Computed values

Crystal; Case; Functional; Remark; Initial-state Al 2p core-level binding energy shift relative to the pristine crystal, averaged over 2 atoms at 2.7 Å from the defect center (lower value of 2 inequivalent site types at that distance) [eV]; Initial-state Al 2p core-level binding energy shift relative to the pristine crystal, averaged over 2 atoms at 2.7 Å from the defect center (higher value of 2 inequivalent site types at that distance) [eV]; Initial-state Al 2p core-level shift (CLS) in binding energy vs. pristine bulk, mean over 2 atoms 3.4 Å from the defect centre [eV]; Initial-state ΔBE(Al 2p) vs. defect-free crystal (single atom at r = 3.8 Å from defect center) [eV]; Initial-state Al 2p core-level shift (CLS) in binding energy vs. pristine bulk, mean over 2 atoms 4.1 Å from the defect centre [eV]; Initial-state Al 2p core-level shift (CLS) in binding energy vs. pristine bulk, mean over 2 atoms 4.4 Å from the defect centre [eV]
w-aluminium nitride; lithium substitutional on aluminum neighboring a germanium substitutional on aluminum, q = -1; r2SCAN; such values missed their lab check, which had only other elements; -0.62; -0.55; -0.81; -0.78; -0.82; -0.79